Relaxed structures from a DFT study of the reaction Hf(NMe2)4 → Hf(NMe2)3* + NMe2* (dissociative adsorption) on bare rutile SnO2(110)

They can include metastable forms and reference structures, such as a clean host or a free molecule. Learned potentials proposed many of the starting structures, and made any amorphous part.

A slab (C8H24HfN4O96Sn48), relaxed in r2SCAN+rVV10 with the first 72 atoms held:
181
Lattice="11.7086 0 0 4.0184 10.9974 0 0 0 30" pbc="T T F"
O 7.163 0.916 6
O 9.784 2.749 6
O 12.405 4.582 6
O 3.318 6.415 6
O 5.939 8.248 6
O 8.56 10.081 6
Sn 5.852 0 7.164
Sn 8.474 1.832 7.164
Sn 11.095 3.666 7.164
Sn 13.716 5.498 7.164
Sn 4.628 7.331 7.164
Sn 7.25 9.164 7.164
O 9.682 0.104 7.285
O 4.644 1.728 7.286
O 12.303 1.937 7.285
O 7.265 3.561 7.286
O 3.216 3.77 7.285
O 9.886 5.394 7.286
O 5.837 5.603 7.285
O 12.507 7.226 7.286
O 8.458 7.436 7.285
O 3.42 9.059 7.286
O 11.079 9.269 7.285
O 6.041 10.892 7.286
Sn 11.706 0 7.57
Sn 2.619 1.833 7.57
Sn 5.24 3.666 7.57
Sn 7.861 5.498 7.57
Sn 10.482 7.331 7.57
Sn 13.104 9.164 7.57
O 7.163 0.916 8.616
O 9.784 2.749 8.616
O 12.405 4.582 8.616
O 3.318 6.415 8.616
O 5.939 8.248 8.616
O 8.56 10.08 8.616
O 11.706 0 9.556
O 2.619 1.833 9.556
O 5.24 3.666 9.556
O 7.861 5.499 9.556
O 10.482 7.332 9.556
O 13.103 9.165 9.556
Sn 7.163 0.916 10.634
Sn 9.784 2.749 10.634
Sn 12.405 4.582 10.634
Sn 3.318 6.415 10.634
Sn 5.939 8.248 10.634
Sn 8.56 10.081 10.634
O 9.226 0.756 10.745
O 5.099 1.077 10.744
O 11.848 2.589 10.745
O 7.72 2.91 10.744
O 2.76 4.422 10.745
O 10.341 4.743 10.744
O 5.381 6.254 10.745
O 12.962 6.576 10.744
O 8.002 8.087 10.745
O 3.875 8.409 10.744
O 10.624 9.92 10.745
O 6.496 10.242 10.744
Sn 1.308 0.916 10.898
Sn 3.93 2.749 10.898
Sn 6.551 4.582 10.898
Sn 9.172 6.415 10.898
Sn 11.793 8.248 10.898
Sn 14.414 10.081 10.898
O 11.706 0 12.166
O 2.619 1.833 12.166
O 5.24 3.666 12.166
O 7.861 5.498 12.166
O 10.482 7.331 12.166
O 13.104 9.164 12.166
O 7.182 0.953 12.729
O 3.278 6.407 12.731
O 5.943 8.248 12.719
O 8.557 10.076 12.719
O 9.791 2.799 12.782
O 12.357 4.593 12.783
Sn 5.859 0.016 13.953
Sn 8.498 1.861 14.048
Sn 4.61 7.33 13.956
Sn 7.243 9.171 13.987
O 9.65 0.172 14.143
Sn 11.094 3.669 14.139
O 3.162 3.823 14.145
Sn 13.68 5.486 14.051
O 5.79 5.662 14.116
O 11.04 9.335 14.109
Sn 11.703 0.007 14.246
O 4.681 1.679 14.164
Sn 2.613 1.838 14.248
O 12.267 1.99 14.178
O 7.287 3.515 14.196
Sn 5.217 3.675 14.237
Sn 7.839 5.498 14.196
O 12.543 7.19 14.19
Sn 10.491 7.353 14.192
O 8.416 7.492 14.182
O 3.454 9.007 14.163
Sn 13.102 9.188 14.235
O 6.08 10.837 14.165
O 9.904 5.367 14.274
O 7.166 0.865 15.321
O 3.365 6.392 15.326
O 5.938 8.23 15.328
O 8.576 10.075 15.326
O 9.78 2.74 15.474
O 12.413 4.589 15.481
O 7.729 5.557 16.242
O 10.473 7.482 16.227
O 2.632 1.836 16.278
O 5.16 3.734 16.271
O 13.071 9.251 16.266
O 15.718 10.986 16.275
Sn 7.159 0.887 17.291
Sn 3.349 6.402 17.296
Sn 5.906 8.283 17.303
Sn 8.535 10.126 17.3
O 7.671 2.865 17.395
Sn 9.123 6.495 17.351
O 13.026 6.609 17.405
O 5.151 1.045 17.603
Sn 9.74 2.752 17.556
Sn 12.404 4.641 17.57
O 10.309 4.774 17.616
O 3.89 8.343 17.609
Sn 11.828 8.266 17.648
O 6.526 10.195 17.603
O 9.138 0.774 17.672
Sn 1.289 0.942 17.674
O 11.803 2.669 17.666
Sn 3.922 2.763 17.725
O 2.762 4.512 17.709
Sn 6.524 4.55 17.652
O 5.401 6.328 17.717
O 7.959 8.149 17.657
O 10.545 9.933 17.71
Sn 14.404 10.088 17.72
O 10.5 7.065 18.814
O 2.652 1.77 18.885
O 5.277 3.671 18.915
O 8.101 5.404 18.856
O 13.082 9.137 18.91
O 4.051 10.954 18.881
N 9.468 3.032 19.757
N 12.214 4.993 19.808
H 7.833 1.666 19.852
H 7.333 3.362 19.943
H 2.272 6.191 19.899
H 1.108 2.94 19.995
Hf 9.889 5.34 19.959
H 12.492 7.135 19.962
H 11.319 2.002 20.052
C 8.114 2.664 20.223
C 12.943 6.198 20.262
H 9.911 1.083 20.476
C 10.342 2.088 20.497
C 12.918 3.884 20.507
H 2.284 4.087 20.529
H 6.912 6.451 20.733
H 7.193 8.204 20.737
N 8.901 7.038 20.956
H 9.495 9.037 21.046
C 7.501 7.246 21.186
H 8.127 2.567 21.311
H 13.027 6.192 21.353
H 10.783 7.873 21.361
H 10.436 2.412 21.54
H 12.563 3.782 21.536
C 9.723 8.073 21.521
H 7.818 4.572 22.008
N 9.893 4.978 22.07
H 7.271 7.318 22.26
H 11.843 5.539 22.617
H 9.538 8.186 22.599
C 8.634 4.679 22.723
C 10.878 5.319 23.063
H 8.703 3.746 23.3
H 8.354 5.477 23.426
H 10.567 6.195 23.656
H 11.016 4.492 23.775

A slab (C8H24HfN4O96Sn48), relaxed in r2SCAN+rVV10 with the first 72 atoms held:
181
Lattice="11.7086 0 0 4.0184 10.9974 0 0 0 30" pbc="T T F"
O 7.163 0.916 6
O 9.784 2.749 6
O 12.405 4.582 6
O 3.318 6.415 6
O 5.939 8.248 6
O 8.56 10.081 6
Sn 5.852 0 7.164
Sn 8.473 1.833 7.164
Sn 11.095 3.666 7.164
Sn 13.716 5.498 7.164
Sn 4.628 7.331 7.164
Sn 7.25 9.164 7.164
O 9.682 0.104 7.285
O 4.644 1.728 7.286
O 12.303 1.937 7.285
O 7.265 3.561 7.286
O 3.216 3.77 7.285
O 9.886 5.394 7.286
O 5.837 5.603 7.285
O 12.507 7.226 7.286
O 8.458 7.436 7.285
O 3.42 9.059 7.286
O 11.079 9.269 7.285
O 6.041 10.892 7.286
Sn 11.706 0 7.57
Sn 2.619 1.833 7.57
Sn 5.24 3.666 7.57
Sn 7.861 5.498 7.57
Sn 10.482 7.331 7.57
Sn 13.104 9.164 7.57
O 7.163 0.916 8.616
O 9.784 2.749 8.616
O 12.405 4.582 8.616
O 3.318 6.415 8.616
O 5.939 8.248 8.616
O 8.56 10.08 8.616
O 11.706 0 9.556
O 2.619 1.833 9.556
O 5.24 3.666 9.556
O 7.861 5.499 9.556
O 10.482 7.332 9.556
O 13.103 9.165 9.556
Sn 7.163 0.916 10.634
Sn 9.784 2.749 10.634
Sn 12.405 4.582 10.634
Sn 3.317 6.415 10.634
Sn 5.939 8.248 10.634
Sn 8.56 10.081 10.634
O 9.226 0.756 10.745
O 5.099 1.077 10.744
O 11.847 2.589 10.745
O 7.72 2.91 10.744
O 2.76 4.421 10.745
O 10.341 4.743 10.744
O 5.381 6.254 10.745
O 12.962 6.576 10.744
O 8.002 8.087 10.745
O 3.875 8.409 10.744
O 10.623 9.92 10.745
O 6.496 10.242 10.744
Sn 1.308 0.916 10.898
Sn 3.929 2.749 10.898
Sn 6.551 4.582 10.898
Sn 9.172 6.415 10.898
Sn 11.793 8.248 10.898
Sn 14.414 10.081 10.898
O 11.706 0 12.166
O 2.619 1.833 12.166
O 5.24 3.666 12.166
O 7.861 5.498 12.166
O 10.482 7.331 12.166
O 13.104 9.164 12.166
O 7.144 0.883 12.713
O 9.814 2.778 12.719
O 12.396 4.584 12.748
O 3.324 6.401 12.728
O 5.987 8.239 12.761
O 8.553 10.033 12.77
Sn 8.476 1.824 13.921
Sn 13.709 5.483 14.034
Sn 4.65 7.339 14.007
Sn 9.848 10.974 14.036
O 9.645 0.155 14.13
O 4.682 1.663 14.117
O 7.301 3.497 14.082
Sn 11.124 3.674 14.071
O 12.55 7.177 14.118
O 3.468 9.006 14.108
Sn 7.248 9.16 14.13
O 6.078 10.836 14.149
Sn 2.625 1.824 14.245
O 12.27 1.983 14.166
Sn 5.243 3.646 14.237
O 3.187 3.816 14.162
O 9.918 5.347 14.202
Sn 7.846 5.477 14.189
O 5.798 5.642 14.154
Sn 10.506 7.337 14.194
O 8.435 7.466 14.245
Sn 13.125 9.16 14.235
O 11.054 9.322 14.163
Sn 4.021 10.987 14.24
O 7.165 0.964 15.299
O 9.733 2.732 15.292
O 3.305 6.456 15.298
O 12.413 4.596 15.439
O 5.916 8.24 15.445
O 8.568 10.098 15.454
O 7.813 5.38 16.214
O 10.586 7.333 16.222
O 2.676 1.79 16.255
O 5.308 3.574 16.257
O 13.162 9.149 16.254
O 4.014 10.935 16.254
Sn 7.163 0.943 17.271
Sn 9.8 2.691 17.261
Sn 9.23 6.314 17.295
Sn 3.298 6.425 17.262
O 11.783 2.565 17.409
O 5.332 6.231 17.44
O 10.669 9.97 17.425
O 2.81 4.499 17.484
O 10.319 4.642 17.468
O 8.022 8.06 17.527
Sn 5.927 8.208 17.531
Sn 8.598 10.091 17.532
O 9.164 0.784 17.579
Sn 1.311 0.905 17.628
Sn 12.435 4.536 17.574
O 12.989 6.565 17.553
Sn 11.832 8.269 17.639
O 6.54 10.174 17.642
O 5.193 1.065 17.673
Sn 3.941 2.765 17.692
O 7.794 2.888 17.677
Sn 6.526 4.567 17.666
O 3.87 8.317 17.683
Sn 14.417 10.066 17.712
O 2.552 1.918 18.836
O 7.926 5.74 18.823
O 10.223 7.378 18.818
O 11.672 0.067 18.855
O 5.266 3.687 18.905
O 13.063 9.17 18.902
N 12.265 4.615 19.637
N 8.808 9.791 19.745
Hf 8.408 7.551 19.827
N 6.157 7.912 19.775
H 10.608 3.338 19.877
H 13.807 5.995 19.967
H 10.902 9.281 19.973
H 5.506 9.947 19.966
H 7.02 10.935 20.008
H 6.512 0.01 20.077
H 6.075 5.765 20.072
H 4.509 6.58 20.073
H 12.161 2.548 20.237
C 11.614 3.498 20.293
C 10.165 9.998 20.311
H 2.553 4.318 20.389
C 13.438 5.047 20.374
C 5.564 6.676 20.355
H 4.46 0.748 20.495
H 4.341 8.759 20.457
C 5.41 8.995 20.462
C 7.976 10.774 20.48
H 10.496 6.043 21.095
H 11.471 3.741 21.354
H 13.152 5.246 21.416
H 5.592 6.754 21.448
H 10.1 9.929 21.402
H 5.728 9.085 21.506
H 7.832 10.447 21.516
N 8.816 7.152 21.751
C 9.987 6.326 22.023
H 9.704 5.406 22.551
H 10.713 6.867 22.647
H 7.271 8.182 22.733
C 8.138 7.558 22.962
H 7.784 6.69 23.535
H 8.803 8.136 23.618

A slab (C8H24HfN4O96Sn48), relaxed in r2SCAN+rVV10 with the first 72 atoms held:
181
Lattice="11.7086 0 0 4.0184 10.9974 0 0 0 30" pbc="T T F"
O 7.163 0.916 6
O 9.784 2.749 6
O 12.405 4.582 6
O 3.318 6.415 6
O 5.939 8.248 6
O 8.56 10.081 6
Sn 5.852 0 7.164
Sn 8.473 1.833 7.164
Sn 11.095 3.666 7.164
Sn 13.716 5.498 7.164
Sn 4.628 7.331 7.164
Sn 7.25 9.164 7.164
O 9.682 0.104 7.285
O 4.644 1.728 7.286
O 12.303 1.937 7.285
O 7.265 3.561 7.286
O 3.216 3.77 7.285
O 9.886 5.394 7.286
O 5.837 5.603 7.285
O 12.507 7.226 7.286
O 8.458 7.436 7.285
O 3.42 9.059 7.286
O 11.079 9.269 7.285
O 6.041 10.892 7.286
Sn 11.706 0 7.57
Sn 2.619 1.833 7.57
Sn 5.24 3.666 7.57
Sn 7.861 5.498 7.57
Sn 10.482 7.331 7.57
Sn 13.104 9.164 7.57
O 7.163 0.916 8.616
O 9.784 2.749 8.616
O 12.405 4.582 8.616
O 3.318 6.415 8.616
O 5.939 8.248 8.616
O 8.56 10.08 8.616
O 11.706 0 9.556
O 2.619 1.833 9.556
O 5.24 3.666 9.556
O 7.861 5.499 9.556
O 10.482 7.332 9.556
O 13.103 9.165 9.556
Sn 7.163 0.916 10.634
Sn 9.784 2.749 10.634
Sn 12.405 4.582 10.634
Sn 3.317 6.415 10.634
Sn 5.939 8.248 10.634
Sn 8.56 10.081 10.634
O 9.226 0.756 10.745
O 5.099 1.077 10.744
O 11.847 2.589 10.745
O 7.72 2.91 10.744
O 2.76 4.421 10.745
O 10.341 4.743 10.744
O 5.381 6.254 10.745
O 12.962 6.576 10.744
O 8.002 8.087 10.745
O 3.875 8.409 10.744
O 10.623 9.92 10.745
O 6.496 10.242 10.744
Sn 1.308 0.916 10.898
Sn 3.929 2.749 10.898
Sn 6.551 4.582 10.898
Sn 9.172 6.415 10.898
Sn 11.793 8.248 10.898
Sn 14.414 10.081 10.898
O 11.706 0 12.166
O 2.619 1.833 12.166
O 5.24 3.666 12.166
O 7.861 5.498 12.166
O 10.482 7.331 12.166
O 13.104 9.164 12.166
O 7.143 0.884 12.715
O 9.814 2.779 12.722
O 12.395 4.584 12.75
O 3.325 6.4 12.729
O 5.988 8.238 12.763
O 8.553 10.032 12.772
Sn 8.476 1.824 13.922
Sn 13.707 5.482 14.034
Sn 4.65 7.339 14.005
Sn 9.849 10.974 14.036
O 9.645 0.156 14.134
O 4.683 1.662 14.118
O 7.301 3.498 14.09
Sn 11.125 3.674 14.07
O 12.55 7.177 14.119
O 3.467 9.006 14.111
Sn 7.249 9.161 14.129
Sn 2.625 1.824 14.243
O 12.27 1.983 14.168
Sn 5.242 3.644 14.235
O 3.186 3.816 14.163
O 9.917 5.347 14.208
Sn 7.847 5.477 14.19
O 5.799 5.642 14.164
Sn 10.506 7.338 14.191
Sn 13.124 9.16 14.234
O 11.055 9.322 14.164
O 6.079 10.836 14.153
Sn 4.021 10.987 14.238
O 8.434 7.465 14.25
O 7.166 0.963 15.304
O 9.734 2.735 15.295
O 3.303 6.457 15.295
O 12.409 4.596 15.446
O 5.915 8.244 15.444
O 8.574 10.094 15.456
O 7.82 5.379 16.225
O 10.589 7.333 16.218
O 2.674 1.792 16.254
O 5.303 3.564 16.258
O 13.156 9.152 16.257
O 4.011 10.939 16.254
Sn 7.162 0.948 17.273
Sn 9.8 2.694 17.26
Sn 9.237 6.318 17.299
Sn 3.301 6.42 17.256
O 11.789 2.573 17.421
O 5.333 6.233 17.424
O 10.675 9.971 17.439
O 2.807 4.493 17.475
O 10.309 4.637 17.517
O 8.022 8.056 17.534
Sn 5.918 8.22 17.525
Sn 8.608 10.078 17.534
O 9.165 0.79 17.592
Sn 1.313 0.896 17.621
Sn 12.444 4.532 17.584
O 12.992 6.559 17.558
Sn 11.83 8.266 17.643
O 6.554 10.177 17.637
O 5.193 1.057 17.687
Sn 3.934 2.759 17.702
O 7.792 2.892 17.685
Sn 6.517 4.565 17.652
O 3.862 8.316 17.669
Sn 14.414 10.063 17.714
O 2.547 1.902 18.833
O 7.901 5.763 18.847
O 10.237 7.346 18.812
O 11.681 0.054 18.855
O 5.266 3.69 18.904
O 13.062 9.165 18.906
N 12.408 4.493 19.652
N 6.131 7.92 19.738
H 11.587 2.564 19.846
Hf 8.365 7.532 19.831
N 8.814 9.771 19.776
H 3.146 0.142 19.934
H 5.827 5.785 19.957
H 13.302 6.378 19.964
H 5.758 10.002 20.032
H 10.665 10.819 20.035
H 4.366 6.774 20.086
H 10.843 9.065 20.082
C 11.561 3.542 20.328
C 5.441 6.734 20.306
C 10.185 9.884 20.347
H 4.679 0.784 20.429
H 10.51 3.878 20.41
C 8.08 10.878 20.442
C 12.645 5.664 20.461
H 4.458 8.958 20.524
C 5.547 9.053 20.495
H 11.719 6.209 20.715
H 8.574 4.967 21.291
H 11.922 3.398 21.355
H 13.118 5.363 21.406
H 5.544 6.761 21.396
H 10.109 9.923 21.438
H 5.919 9.047 21.526
H 7.866 10.632 21.486
N 8.544 7.019 21.771
C 8.638 5.619 22.165
H 8.425 8.936 22.633
H 9.589 5.412 22.673
H 7.823 5.348 22.849
C 8.557 7.893 22.927
H 9.504 7.817 23.479
H 7.747 7.639 23.623

A slab (C8H24HfN4O96Sn48), relaxed in r2SCAN+rVV10 with the first 72 atoms held:
181
Lattice="11.7086 0 0 4.0184 10.9974 0 0 0 30" pbc="T T F"
O 7.163 0.916 6
O 9.784 2.749 6
O 12.405 4.582 6
O 3.318 6.415 6
O 5.939 8.248 6
O 8.56 10.081 6
Sn 5.852 0 7.164
Sn 8.473 1.833 7.164
Sn 11.095 3.666 7.164
Sn 13.716 5.498 7.164
Sn 4.628 7.331 7.164
Sn 7.25 9.164 7.164
O 9.682 0.104 7.285
O 4.644 1.728 7.286
O 12.303 1.937 7.285
O 7.265 3.561 7.286
O 3.216 3.77 7.285
O 9.886 5.394 7.286
O 5.837 5.603 7.285
O 12.507 7.226 7.286
O 8.458 7.436 7.285
O 3.42 9.059 7.286
O 11.079 9.269 7.285
O 6.041 10.892 7.286
Sn 11.706 0 7.57
Sn 2.619 1.833 7.57
Sn 5.24 3.666 7.57
Sn 7.861 5.498 7.57
Sn 10.482 7.331 7.57
Sn 13.104 9.164 7.57
O 7.163 0.916 8.616
O 9.784 2.749 8.616
O 12.405 4.582 8.616
O 3.318 6.415 8.616
O 5.939 8.248 8.616
O 8.56 10.08 8.616
O 11.706 0 9.556
O 2.619 1.833 9.556
O 5.24 3.666 9.556
O 7.861 5.499 9.556
O 10.482 7.332 9.556
O 13.103 9.165 9.556
Sn 7.163 0.916 10.634
Sn 9.784 2.749 10.634
Sn 12.405 4.582 10.634
Sn 3.317 6.415 10.634
Sn 5.939 8.248 10.634
Sn 8.56 10.081 10.634
O 9.226 0.756 10.745
O 5.099 1.077 10.744
O 11.847 2.589 10.745
O 7.72 2.91 10.744
O 2.76 4.421 10.745
O 10.341 4.743 10.744
O 5.381 6.254 10.745
O 12.962 6.576 10.744
O 8.002 8.087 10.745
O 3.875 8.409 10.744
O 10.623 9.92 10.745
O 6.496 10.242 10.744
Sn 1.308 0.916 10.898
Sn 3.929 2.749 10.898
Sn 6.551 4.582 10.898
Sn 9.172 6.415 10.898
Sn 11.793 8.248 10.898
Sn 14.414 10.081 10.898
O 11.706 0 12.166
O 2.619 1.833 12.166
O 5.24 3.666 12.166
O 7.861 5.498 12.166
O 10.482 7.331 12.166
O 13.104 9.164 12.166
O 7.142 0.886 12.715
O 9.811 2.779 12.72
O 12.394 4.585 12.747
O 3.326 6.402 12.727
O 5.988 8.238 12.763
O 8.553 10.033 12.771
Sn 8.475 1.824 13.922
Sn 13.709 5.484 14.029
Sn 4.651 7.34 14.008
Sn 9.848 10.974 14.036
O 9.645 0.157 14.132
O 4.681 1.662 14.12
O 7.301 3.499 14.091
Sn 11.121 3.673 14.065
O 12.551 7.177 14.118
O 3.467 9.007 14.113
Sn 7.249 9.162 14.129
Sn 2.623 1.825 14.246
O 12.268 1.984 14.164
Sn 5.241 3.645 14.234
O 3.186 3.817 14.16
O 9.917 5.348 14.206
Sn 7.847 5.478 14.191
O 5.799 5.642 14.163
Sn 10.506 7.339 14.192
O 8.434 7.466 14.249
Sn 13.124 9.161 14.235
O 11.055 9.323 14.16
O 6.079 10.837 14.151
Sn 4.021 10.988 14.241
O 7.166 0.963 15.302
O 9.733 2.734 15.294
O 3.304 6.452 15.295
O 12.411 4.594 15.436
O 5.918 8.245 15.445
O 8.574 10.094 15.456
O 7.818 5.384 16.226
O 10.589 7.338 16.218
O 2.665 1.799 16.256
O 5.301 3.568 16.256
O 13.155 9.156 16.255
O 4.013 10.943 16.257
Sn 7.164 0.944 17.271
Sn 9.795 2.696 17.261
Sn 9.237 6.324 17.299
Sn 3.298 6.423 17.259
O 11.78 2.568 17.43
O 5.332 6.237 17.427
O 10.674 9.968 17.433
O 2.801 4.491 17.482
O 10.311 4.643 17.488
O 8.024 8.058 17.538
Sn 5.916 8.227 17.525
Sn 8.61 10.079 17.536
O 9.164 0.791 17.589
Sn 1.309 0.903 17.641
Sn 12.438 4.531 17.557
O 12.996 6.566 17.557
Sn 11.834 8.264 17.646
O 6.557 10.182 17.638
O 5.196 1.058 17.685
Sn 3.935 2.757 17.696
O 7.786 2.893 17.683
Sn 6.514 4.568 17.651
O 3.862 8.319 17.665
Sn 14.414 10.065 17.713
O 2.569 1.889 18.84
O 7.897 5.767 18.849
O 10.244 7.338 18.817
O 11.682 0.04 18.861
O 5.258 3.7 18.903
O 13.059 9.175 18.905
N 12.388 4.483 19.616
N 6.136 7.931 19.734
Hf 8.364 7.527 19.836
N 8.832 9.767 19.784
H 3.19 0.174 19.944
H 10.753 3.193 19.861
H 2.528 5.4 19.935
H 5.783 5.803 19.943
H 5.818 10.019 20.041
H 10.707 10.787 19.993
H 4.351 6.834 20.094
H 10.85 9.034 20.096
C 11.193 4.095 20.312
H 10.413 4.872 20.347
C 5.426 6.76 20.302
C 10.21 9.874 20.339
C 13.234 5.368 20.375
H 4.732 0.777 20.454
H 12.86 6.401 20.46
H 4.489 9.007 20.524
C 5.58 9.073 20.497
C 8.115 10.884 20.456
H 11.443 3.828 21.347
H 8.164 4.934 21.353
H 13.353 4.972 21.392
H 5.54 6.778 21.392
H 10.147 9.951 21.429
H 5.954 9.049 21.528
H 7.889 10.632 21.497
N 8.47 6.977 21.774
C 8.325 5.594 22.207
H 8.651 8.91 22.594
H 9.22 5.25 22.741
H 7.468 5.485 22.887
C 8.623 7.866 22.91
H 9.548 7.658 23.465
H 7.784 7.756 23.611

A slab (C8H24HfN4O96Sn48), relaxed in r2SCAN+rVV10 with the first 72 atoms held:
181
Lattice="11.7086 0 0 4.0184 10.9974 0 0 0 30" pbc="T T F"
O 7.163 0.916 6
O 9.784 2.749 6
O 12.405 4.582 6
O 3.318 6.415 6
O 5.939 8.248 6
O 8.56 10.081 6
Sn 5.852 0 7.164
Sn 8.474 1.832 7.164
Sn 11.095 3.666 7.164
Sn 13.716 5.498 7.164
Sn 4.628 7.331 7.164
Sn 7.25 9.164 7.164
O 9.682 0.104 7.285
O 4.644 1.728 7.286
O 12.303 1.937 7.285
O 7.265 3.561 7.286
O 3.216 3.77 7.285
O 9.886 5.394 7.286
O 5.837 5.603 7.285
O 12.507 7.226 7.286
O 8.458 7.436 7.285
O 3.42 9.059 7.286
O 11.079 9.269 7.285
O 6.041 10.892 7.286
Sn 11.706 0 7.57
Sn 2.619 1.833 7.57
Sn 5.24 3.666 7.57
Sn 7.861 5.498 7.57
Sn 10.482 7.331 7.57
Sn 13.104 9.164 7.57
O 7.163 0.916 8.616
O 9.784 2.749 8.616
O 12.405 4.582 8.616
O 3.318 6.415 8.616
O 5.939 8.248 8.616
O 8.56 10.08 8.616
O 11.706 0 9.556
O 2.619 1.833 9.556
O 5.24 3.666 9.556
O 7.861 5.499 9.556
O 10.482 7.332 9.556
O 13.103 9.165 9.556
Sn 7.163 0.916 10.634
Sn 9.784 2.749 10.634
Sn 12.405 4.582 10.634
Sn 3.318 6.415 10.634
Sn 5.939 8.248 10.634
Sn 8.56 10.081 10.634
O 9.226 0.756 10.745
O 5.099 1.077 10.744
O 11.848 2.589 10.745
O 7.72 2.91 10.744
O 2.76 4.422 10.745
O 10.341 4.743 10.744
O 5.381 6.254 10.745
O 12.962 6.576 10.744
O 8.002 8.087 10.745
O 3.875 8.409 10.744
O 10.624 9.92 10.745
O 6.496 10.242 10.744
Sn 1.308 0.916 10.898
Sn 3.93 2.749 10.898
Sn 6.551 4.582 10.898
Sn 9.172 6.415 10.898
Sn 11.793 8.248 10.898
Sn 14.414 10.081 10.898
O 11.706 0 12.166
O 2.619 1.833 12.166
O 5.24 3.666 12.166
O 7.861 5.498 12.166
O 10.482 7.331 12.166
O 13.104 9.164 12.166
O 9.795 2.738 12.727
O 12.406 4.591 12.747
O 3.28 6.397 12.719
O 5.977 8.254 12.712
O 7.155 0.867 12.761
O 8.608 10.071 12.77
Sn 4.635 7.326 13.921
Sn 8.458 1.814 14.007
Sn 11.112 3.667 14.034
Sn 7.279 9.177 14.035
Sn 5.857 -0.001 14.129
O 4.684 1.673 14.148
O 7.299 3.497 14.107
O 9.918 5.336 14.117
Sn 13.698 5.474 14.07
O 5.801 5.655 14.13
O 3.467 9.004 14.081
O 6.089 10.834 14.115
O 9.658 0.154 14.153
Sn 2.625 1.824 14.244
O 12.27 1.979 14.161
Sn 5.248 3.657 14.24
O 3.184 3.817 14.166
Sn 7.858 5.477 14.234
O 12.539 7.181 14.2
Sn 10.469 7.312 14.193
O 8.417 7.477 14.162
Sn 13.129 9.171 14.188
O 11.059 9.301 14.244
Sn 4.034 10.988 14.236
O 9.749 2.775 15.297
O 3.35 6.457 15.291
O 5.893 8.261 15.299
O 7.177 0.935 15.445
O 12.39 4.579 15.438
O 8.541 10.078 15.453
O 10.446 7.235 16.221
O 13.232 9.168 16.214
O 2.64 1.764 16.255
O 5.299 3.646 16.253
O 7.855 5.439 16.253
O 4.079 10.902 16.257
Sn 9.781 2.77 17.262
Sn 3.367 6.379 17.26
Sn 11.868 8.158 17.295
Sn 5.913 8.256 17.27
O 9.264 0.793 17.439
O 2.805 4.474 17.409
O 7.94 8.061 17.423
Sn 7.203 0.913 17.531
O 11.758 2.567 17.48
O 13.064 6.561 17.47
O 10.642 9.892 17.526
Sn 8.537 10.047 17.532
O 5.147 1.012 17.642
Sn 3.94 2.743 17.628
Sn 12.438 4.538 17.575
O 10.342 4.713 17.551
O 5.377 6.322 17.578
Sn 9.139 6.384 17.638
Sn 1.29 0.911 17.691
O 7.808 2.882 17.683
Sn 6.564 4.574 17.712
O 3.87 8.332 17.677
O 6.474 10.148 17.672
Sn 14.437 10.098 17.666
O 2.561 1.925 18.836
O 10.527 7.591 18.817
O 12.855 9.187 18.824
O 5.19 3.72 18.855
O 7.871 5.539 18.901
O 15.695 10.981 18.905
N 12.415 4.721 19.638
N 8.746 9.746 19.745
N 7.402 0.595 19.774
Hf 10.987 9.354 19.827
H 2.473 5.842 19.879
H 4.257 0.819 20.006
H 5.706 1.893 19.969
H 10.6 3.727 19.963
H 8.51 7.604 19.972
H 9.208 1.699 20.081
H 7.014 8.543 20.077
H 13.473 10.949 20.06
H 2.684 4.113 20.243
C 1.979 4.952 20.296
C 8.088 8.541 20.31
C 8.766 0.734 20.353
H 12.029 2.734 20.371
C 11.618 3.754 20.368
C 6.637 1.664 20.463
H 7.218 2.591 20.455
H 7.019 10.718 20.495
C 8.103 10.863 20.479
H 11.645 6.857 21.103
H 8.686 0.723 21.446
H 11.529 4.08 21.414
H 13.506 5.173 21.356
H 8.175 8.578 21.401
H 6.448 1.395 21.507
H 8.46 10.889 21.515
N 11.214 8.827 21.75
C 11.554 7.435 22.03
H 10.78 6.958 22.646
H 12.507 7.366 22.569
H 10.811 10.643 22.728
C 11.073 9.608 22.959
H 12.006 9.62 23.54
H 10.286 9.201 23.609
